First-principles data

DD-r2SCAN predicts that N on O's site next to a vacancy of O in β-Ga2O3 (C2/m) (in its lowest form at each charge) (remark: not checked against measurements) has a lowest principal value of the elastic dipole (positive if it expands the crystal) (charge +1, Fermi level at the valence band top) of 6.6 eV, a middle principal value of the elastic dipole (positive if it expands the crystal) (charge +1, Fermi level at the valence band top) of 7.1 eV and a highest principal value of the elastic dipole (positive if it expands the crystal) (charge +1, Fermi level at the valence band top) of 13.6 eV.
r²SCAN predicts that Al on As's site in zinc-blende AlAs (F-43m) (in its lowest form at each charge) (remark: not checked against measurements) has a lowest principal value of the elastic dipole (positive if it expands the crystal) (charge -1, Fermi level at the valence band top) of 2.5 eV, a middle principal value of the elastic dipole (positive if it expands the crystal) (charge -1, Fermi level at the valence band top) of 6.4 eV and a highest principal value of the elastic dipole (positive if it expands the crystal) (charge -1, Fermi level at the valence band top) of 6.4 eV.
HSE predicts that the (C_Al–N_O) defect complex in α-aluminum(III) oxide (R-3c, no. 167) (in its lowest form at each charge) (remark: not checked against measurements) has a lowest principal value of the elastic dipole (positive if it expands the crystal) (charge -2, Fermi level at the valence band top) of 7.8 eV, a middle principal value of the elastic dipole (positive if it expands the crystal) (charge -2, Fermi level at the valence band top) of 18.7 eV and a highest principal value of the elastic dipole (positive if it expands the crystal) (charge -2, Fermi level at the valence band top) of 27.5 eV.
HSE predicts that the (B_C–Mg_C) defect complex in cubic diamond (carbon) (in its lowest form at each charge) has a lowest principal value of the elastic dipole (positive if it expands the crystal) (charge 0) of 26.9 eV, a middle principal value of the elastic dipole (positive if it expands the crystal) (charge 0) of 29.7 eV and a highest principal value of the elastic dipole (positive if it expands the crystal) (charge 0) of 38.4 eV.
DD-r2SCAN predicts that the (V_Zr–H_i) defect complex in ordered Hf0.5Zr0.5O2 (Pc, no. 7) (an ordered alloy, in its lowest form at each charge) (remark: not checked against measurements) has a lowest principal value of the elastic dipole (positive if it expands the crystal) (charge -1, Fermi level at the valence band top) of -2.8 eV, a middle principal value of the elastic dipole (positive if it expands the crystal) (charge -1, Fermi level at the valence band top) of 7.4 eV and a highest principal value of the elastic dipole (positive if it expands the crystal) (charge -1, Fermi level at the valence band top) of 15.5 eV.
HSE gives the (V_La–H_i) defect complex in A-lanthanum sesquioxide (in its lowest form at each charge) (remark: not checked against measurements) a lowest principal value of the elastic dipole (positive if it expands the crystal) (charge -2, Fermi level at the valence band top) of 4.5 eV, a middle principal value of the elastic dipole (positive if it expands the crystal) (charge -2, Fermi level at the valence band top) of 6.4 eV and a highest principal value of the elastic dipole (positive if it expands the crystal) (charge -2, Fermi level at the valence band top) of 7.8 eV.
HSE gives an As_i center in quartz (silicon(IV) oxide) (P3_221, no. 154) (in the lowest form on its migration path) (remark: a rival form or path lies close; depends on the cell's size; not checked against measurements) a lowest principal value of the elastic dipole (positive if it expands the crystal) (charge -1, Fermi level at the valence band top) of -2.0 eV, a middle principal value of the elastic dipole (positive if it expands the crystal) (charge -1, Fermi level at the valence band top) of 9.7 eV and a highest principal value of the elastic dipole (positive if it expands the crystal) (charge -1, Fermi level at the valence band top) of 14.1 eV.
GGA-PBEsol gives Y on Ta's site in theta-TaN (P-6m2) (remark: not checked against measurements) a lowest principal value of the elastic dipole (positive if it expands the crystal) of 9.5 eV, a middle principal value of the elastic dipole (positive if it expands the crystal) of 13.6 eV and a highest principal value of the elastic dipole (positive if it expands the crystal) of 13.6 eV.